compound, space group, system, theory, result
Y₅Ru₂, "C2/c, monoclinic", 99Ru Mössbauer spectrum, r2SCAN meta-GGA, isomer shift against Ru metal (Ru) 0.26 mm/s; quadrupole coupling (Ru) 0.41 mm/s; field gradient Vzz (Ru) 5.31 ×10²¹ V/m²; field gradient's asymmetry (Ru) 0.70
RuCuZnGa, Pmmm, 99Ru Mössbauer spectrum, r2SCAN meta-GGA, isomer shift against Ru metal (Ru) -0.62 mm/s; quadrupole coupling (Ru) -0.18 mm/s; field gradient Vzz (Ru) -2.28 ×10²¹ V/m²; field gradient's asymmetry (Ru) 0.14
La₂RuRh₄B₄, "Fmmm, orthorhombic", 99Ru Mössbauer spectrum, r2SCAN meta-GGA, isomer shift against Ru metal (Ru) -0.17 mm/s; quadrupole coupling (Ru) 0.60 mm/s; field gradient Vzz (Ru) 7.81 ×10²¹ V/m²; field gradient's asymmetry (Ru) 0.97
BaCaRu₂Ge₂, "P4mm, tetragonal", 99Ru Mössbauer spectrum, r2SCAN meta-GGA, isomer shift against Ru metal (Ru) -0.47 mm/s; quadrupole coupling (Ru) 0.57 mm/s; field gradient Vzz (Ru) 7.38 ×10²¹ V/m²; field gradient's asymmetry (Ru) 0.09
LaRuIrGa₂, "I-4m2, tetragonal", 99Ru Mössbauer spectrum, r2SCAN meta-GGA, isomer shift against Ru metal (Ru) -0.43 mm/s; quadrupole coupling (Ru) 0.58 mm/s; field gradient Vzz (Ru) 7.55 ×10²¹ V/m²; field gradient's asymmetry (Ru) 0.00
Hf₃RuGa₃, "Cmcm, orthorhombic", 99Ru Mössbauer spectrum, r2SCAN meta-GGA, isomer shift against Ru metal (Ru) -0.23 mm/s; quadrupole coupling (Ru) 0.43 mm/s; field gradient Vzz (Ru) 5.51 ×10²¹ V/m²; field gradient's asymmetry (Ru) 0.75
Y₂RuSi₂, "P4/mbm, tetragonal", 99Ru Mössbauer spectrum, r2SCAN meta-GGA, isomer shift against Ru metal (Ru) -0.38 mm/s; quadrupole coupling (Ru) 0.57 mm/s; field gradient Vzz (Ru) 7.39 ×10²¹ V/m²; field gradient's asymmetry (Ru) 0.00
YZrRuIr, "F-43m, cubic", 99Ru Mössbauer spectrum, r2SCAN meta-GGA, isomer shift against Ru metal (Ru) -0.20 mm/s; quadrupole coupling (Ru) 0.00 mm/s
YRuBN, "P4/nmm, tetragonal", 99Ru Mössbauer spectrum, r2SCAN meta-GGA, isomer shift against Ru metal (Ru) 0.05 mm/s; quadrupole coupling (Ru) 0.46 mm/s; field gradient Vzz (Ru) 5.92 ×10²¹ V/m²; field gradient's asymmetry (Ru) 0.00
Sc₃Ru₂Cu, "P4/mmm, tetragonal", 99Ru Mössbauer spectrum, r2SCAN meta-GGA, isomer shift against Ru metal (Ru) -0.10 mm/s; quadrupole coupling (Ru) 0.18 mm/s; field gradient Vzz (Ru) 2.34 ×10²¹ V/m²; field gradient's asymmetry (Ru) 0.00
Y2Ru, I4/mcm, 99Ru Mössbauer spectrum, r2SCAN meta-GGA, isomer shift against Ru metal (Ru) 0.12 mm/s; quadrupole coupling (Ru) -1.09 mm/s; field gradient Vzz (Ru) -14.0 ×10²¹ V/m²; field gradient's asymmetry (Ru) 0.00
Ru2Sb2O7, Fd-3m, 99Ru Mössbauer spectrum, r2SCAN meta-GGA, isomer shift against Ru metal (Ru) -0.38 mm/s; quadrupole coupling (Ru) -0.20 mm/s; field gradient Vzz (Ru) -2.53 ×10²¹ V/m²; field gradient's asymmetry (Ru) 0.00
CaRu2Al9, P6/mmm, 99Ru Mössbauer spectrum, r2SCAN meta-GGA, isomer shift against Ru metal (Ru) -0.34 mm/s; quadrupole coupling (Ru) 0.56 mm/s; field gradient Vzz (Ru) 7.19 ×10²¹ V/m²; field gradient's asymmetry (Ru) 0.00
ScRuCuGa, "F-43m, cubic", 99Ru Mössbauer spectrum, r2SCAN meta-GGA, isomer shift against Ru metal (Ru) -0.28 mm/s; quadrupole coupling (Ru) 0.00 mm/s
La4RuAu3, Pm, 99Ru Mössbauer spectrum, r2SCAN meta-GGA, isomer shift against Ru metal (Ru) -0.19 mm/s; quadrupole coupling (Ru) -0.57 mm/s; field gradient Vzz (Ru) -7.35 ×10²¹ V/m²; field gradient's asymmetry (Ru) 0.68
ZrRu4Al3, P4/mmm, 99Ru Mössbauer spectrum, r2SCAN meta-GGA, isomer shift against Ru metal (Ru) -0.36 mm/s; quadrupole coupling (Ru) -0.06 mm/s; field gradient Vzz (Ru) -0.75 ×10²¹ V/m²; field gradient's asymmetry (Ru) 0.57
Ba₂AlRuO₆, "R-3m, rhombohedral", 99Ru Mössbauer spectrum, r2SCAN meta-GGA, isomer shift against Ru metal (Ru) 0.00 mm/s; quadrupole coupling (Ru) 0.00 mm/s; field gradient Vzz (Ru) 0.061 ×10²¹ V/m²; field gradient's asymmetry (Ru) 0.00
CuRuO4, Pnc2, 99Ru Mössbauer spectrum, r2SCAN meta-GGA, isomer shift against Ru metal (Ru) 0.13 mm/s; quadrupole coupling (Ru) -1.05 mm/s; field gradient Vzz (Ru) -13.6 ×10²¹ V/m²; field gradient's asymmetry (Ru) 0.13